Computed values

crystal & symmetry & case & theory & result \\
\hline
Mn1 Pd2 Te4 & I41/amd, No. 141 & As incorporated on the Te sublattice, 1/16 substitution & optB86b-vdW & electronic density of states near the Fermi level (within about 0.4 eV) 0.644 states/eV per atom; spin polarization near EF -13.25 %; net spin magnetic moment per cell 9.499 μ_B; largest local magnetic moment (spin contribution) 2.962 μ_B \\
alpha-niobium subcarbide & Pnma, No. 62 & Ti incorporated on the Nb sublattice (site 2 of 2), 1/16 substitution & PBEsol & electronic density of states near the Fermi level (within about 0.4 eV) 0.555 states/eV per atom \\
C1 Ga2 N1 Sc4 & P-3m1, No. 164 & neutral Ga-on-Sc antisite (next to 3 N), 32-atom simulation cell & PBEsol & electronic density of states near the Fermi level (within about 0.4 eV) 0.488 states/eV per atom \\
C1 Ce1 Cr2 Si2 & P4/mmm, No. 123 & - & v2-sregTM & electronic density of states near the Fermi level (within about 0.4 eV) 1.152 states/eV per atom \\